First-principles data

* Ba3Ga2Ge3 (Cmcm): r2SCAN mean interband ε2 from 800 to 2500 nm 16
* Zr$_2$TaRu$_3$ (Cmmm, No. 65): r2SCAN mean interband ε2 from 800 to 2500 nm 31
* CrCoIr$_6$ (P4/mmm, No. 123): r2SCAN mean interband ε2 from 800 to 2500 nm 64
* SrLaPt$_{10}$ (Pmmm, No. 47): r2SCAN mean interband ε2 from 800 to 2500 nm 45
* Sc3VRu4 (P4/mmm): r2SCAN mean interband ε2 from 800 to 2500 nm 29
* Au$_6$ZnSb (C2/m, No. 12): r2SCAN mean interband ε2 from 800 to 2500 nm 55
* Sc$_5$PtIn$_4$ (P4/mmm, No. 123): r2SCAN mean interband ε2 from 800 to 2500 nm 26
* ErMoC$_2$ (Pnma, No. 62): r2SCAN mean interband ε2 from 800 to 2500 nm 25
* Y$_6$SiP$_2$Se$_3$ (C2/m, No. 12): r2SCAN mean interband ε2 from 800 to 2500 nm 1.9
* SrZrPt$_2$ (P4/mmm, No. 123): r2SCAN mean interband ε2 from 800 to 2500 nm 29
* Ca2Rh2Si (C2/c): r2SCAN mean interband ε2 from 800 to 2500 nm 26
* HfPt$_7$ (I4/mmm, No. 139): r2SCAN mean interband ε2 from 800 to 2500 nm 63
* YRh$_2$B (Cmcm, No. 63): r2SCAN mean interband ε2 from 800 to 2500 nm 40
* Y$_8$As$_4$PSe$_3$ (R$\bar{3}$m, No. 166): r2SCAN mean interband ε2 from 800 to 2500 nm 0.66
* SnIrSe$_4$ (C2/m, No. 12): r2SCAN+rVV10 mean interband ε2 from 800 to 2500 nm 10
* Zr$_2$AlGe (P2$_1$/m, No. 11): r2SCAN mean interband ε2 from 800 to 2500 nm 22
* ordered RuSn$_{0.5}$Si$_{0.5}$ (P4/mmm, No. 123): r2SCAN mean interband ε2 from 800 to 2500 nm 19
* Sr3Pt2Sb4 (C2/m): r2SCAN+rVV10 mean interband ε2 from 800 to 2500 nm 27
* CoTe$_2$I (P$\bar{1}$, No. 2): r2SCAN+rVV10 mean interband ε2 from 800 to 2500 nm 18
* Nb5Se4 (I4/m): r2SCAN mean interband ε2 from 800 to 2500 nm 38
* Ti$_3$PdZn$_2$ (P4mm, No. 99): r2SCAN mean interband ε2 from 800 to 2500 nm 33
* IrZn8Ga2 (C2/m): r2SCAN mean interband ε2 from 800 to 2500 nm 44
* Pd5Au5In2 (C2/m): r2SCAN mean interband ε2 from 800 to 2500 nm 33
* Hf$_3$Zn$_2$Ga$_4$ (C2/m, No. 12): r2SCAN mean interband ε2 from 800 to 2500 nm 29